- S1 Se9 Sn3 Ti2 in P1, Vac_Sn (q = 0) center (site 2 of 3), 30-atom supercell: rVV10 electronic density of states near the Fermi level (within about 0.4 eV) 0.424 states/eV per atom
- VCr2Rh5 intermetallic in I4/mmm: SOGGA11 electronic density of states near the Fermi level (within about 0.4 eV) 1.079 states/eV per atom, spin polarisation of the electronic states near the Fermi level 19.39 %, largest local spin magnetic moment μ_spin 1.029 μB
- manganese aluminum (MnAl) in Pm-3m, Re_Mn center, substituted fraction x = 1/16: DFT (PBEsol) electronic density of states near the Fermi level (within about 0.4 eV) 0.953 states/eV per atom, spin polarisation of the electronic states near the Fermi level -73.10 %, total magnetization of the cell 29.23 μB, largest local spin magnetic moment μ_spin 2.081 μB
- Nb3Au intermetallic in Pm-3n: r2SCAN meta-GGA electronic density of states near the Fermi level (within about 0.4 eV) 1.143 states/eV per atom
- BaIrIn4 intermetallic in Pmma, Hg_In center (next to 2 Ir), substituted fraction x = 1/16: r2SCAN meta-GGA electronic density of states near the Fermi level (within about 0.4 eV) 0.403 states/eV per atom
- Ta2NbFe8Ga intermetallic in P3m1: r2SCAN meta-GGA (remark: doubtful: the run may have ended in a false, metastable or unconverged electronic or spin state) electronic density of states near the Fermi level (within about 0.4 eV) 0.843 states/eV per atom, spin polarisation of the electronic states near the Fermi level 1.14 %, largest local spin magnetic moment μ_spin 2.638 μB
- La2Au intermetallic in Pnma, Cu_Au center, substituted fraction x = 1/8: DFT (PBEsol) electronic density of states near the Fermi level (within about 0.4 eV) 1.021 states/eV per atom
- Li1 O6 Ru1 Sc1 Ti1 in P21: DFT (PBEsol) electronic density of states near the Fermi level (within about 0.4 eV) 0.341 states/eV per atom, spin polarisation of the electronic states near the Fermi level -60.64 %
- hafnium titanium nitride HfTiN2 in R3m, B_i (q = 0) center, 28-atom supercell: DFT (PBEsol) electronic density of states near the Fermi level (within about 0.4 eV) 0.400 states/eV per atom
- ZrPd6Bi intermetallic in P4/mmm, Pd_Bi (q = 0) center, 32-atom supercell: HISS electronic density of states near the Fermi level (within about 0.4 eV) 0.255 states/eV per atom
- Y5NiPb3 in P63/mcm, neutral Y-on-Pb antisite, 36-atom cell: DFT (PBEsol) electronic density of states near the Fermi level (within about 0.4 eV) 0.837 states/eV per atom
- cobalt aluminum silicide Co2AlSi2 in P-3m1: BEEF-vdW electronic density of states near the Fermi level (within about 0.4 eV) 0.354 states/eV per atom
- Zr3Ir2RhAl3 intermetallic in P31m, C_i (q = 0) center, 27-atom supercell: DFT-LDA electronic density of states near the Fermi level (within about 0.4 eV) 0.555 states/eV per atom
- PdNi7 in P4/mmm: DFT (PBEsol) electronic density of states near the Fermi level (within about 0.4 eV) 1.507 states/eV per atom, spin polarisation of the electronic states near the Fermi level -63.73 %, largest local spin magnetic moment μ_spin 0.692 μB
- Mg2WPd9 intermetallic in P4/mmm: v2-sregTM electronic density of states near the Fermi level (within about 0.4 eV) 0.666 states/eV per atom
- tantalum manganese boride TaMnB4 in P6/mmm, B_Mn (q = 0) center, 48-atom supercell: DFT (PBEsol) electronic density of states near the Fermi level (within about 0.4 eV) 0.294 states/eV per atom, spin polarisation of the electronic states near the Fermi level -11.82 %, largest local spin magnetic moment μ_spin 2.093 μB
- yttrium cobalt gallium germanide Y2Co4GaGe3 in C222, Sn_Ge center (4-fold site), substituted fraction x = 1/9: DFT (PBEsol) electronic density of states near the Fermi level (within about 0.4 eV) 0.785 states/eV per atom
- Ta3Ni intermetallic in Pm-3n: r2SCAN meta-GGA electronic density of states near the Fermi level (within about 0.4 eV) 0.981 states/eV per atom
- MgInAl intermetallic in P4/nmm: HSE06 hybrid DFT (remark: doubtful) electronic density of states near the Fermi level (within about 0.4 eV) 0.407 states/eV per atom
- Au5Al intermetallic in P-62m, Vac_Al (q = 0) center, 36-atom supercell: DFT (PBEsol) electronic density of states near the Fermi level (within about 0.4 eV) 0.309 states/eV per atom
- Ag5Cu intermetallic in P-3m1, Li_Cu center, substituted fraction x = 1/4: HSE06 hybrid DFT electronic density of states near the Fermi level (within about 0.4 eV) 0.214 states/eV per atom
- gamma2-Mn5Al8, Ir_Al center (next to 9 Al and 3 Mn), substituted fraction x = 1/16: DFT (PBEsol) electronic density of states near the Fermi level (within about 0.4 eV) 0.649 states/eV per atom, spin polarisation of the electronic states near the Fermi level -7.98 %, total magnetization of the cell 2.522 μB, largest local spin magnetic moment μ_spin 0.961 μB
- La4 Pt1 S2 Se1 in P2/m, Te_Se center, substituted fraction x = 1/4: r²SCAN+SOC electronic density of states near the Fermi level (within about 0.4 eV) 0.644 states/eV per atom
- TiCo3Al2 in Cmmm, neutral Al vacancy (site 2 of 3), 36-atom cell: r2SCAN meta-GGA (remark: doubtful) electronic density of states near the Fermi level (within about 0.4 eV) 0.384 states/eV per atom, spin polarisation of the electronic states near the Fermi level 41.08 %, total magnetization of the cell 4.267 μB, largest local spin magnetic moment μ_spin 0.918 μB
- tungsten chromium boride WCrB in Pnma: r2SCAN meta-GGA electronic density of states near the Fermi level (within about 0.4 eV) 0.611 states/eV per atom
- TaTcIrAl intermetallic in F-43m, Nb_Ta center, x_Nb = 25%: DFT (PBEsol) electronic density of states near the Fermi level (within about 0.4 eV) 0.109 states/eV per atom
- Fe3PtNi4 in Cmmm: r²SCAN+rVV10 electronic density of states near the Fermi level (within about 0.4 eV) 0.545 states/eV per atom, spin polarisation of the electronic states near the Fermi level -49.22 %, largest local spin magnetic moment μ_spin 3.138 μB
- actinium cobalt chloride Ac4CoCl5 in C2/m, Vac_Ac (q = 0) center (6-fold site), 30-atom supercell: r²SCAN+rVV10 electronic density of states near the Fermi level (within about 0.4 eV) 0.382 states/eV per atom
- yttrium copper silicide YCuSi in P63/mmc, Al_Si center, substituted fraction x = 1/8: HSE06 hybrid DFT electronic density of states near the Fermi level (within about 0.4 eV) 0.263 states/eV per atom
- As2 Bi1 Y3 in P-3m1, Bi_As (q = 0) center, 24-atom supercell: HSE06 hybrid DFT electronic density of states near the Fermi level (within about 0.4 eV) 0.131 states/eV per atom
- N1 Ni1 O1 Pr1 in Pmmm: r2SCAN meta-GGA electronic density of states near the Fermi level (within about 0.4 eV) 0.910 states/eV per atom, spin polarisation of the electronic states near the Fermi level 69.57 %, largest local spin magnetic moment μ_spin 1.650 μB
- CaRuPd2Ga4 intermetallic in R-3m, Sr_Ca center, substituted fraction x = 1/4: r2SCAN meta-GGA electronic density of states near the Fermi level (within about 0.4 eV) 0.387 states/eV per atom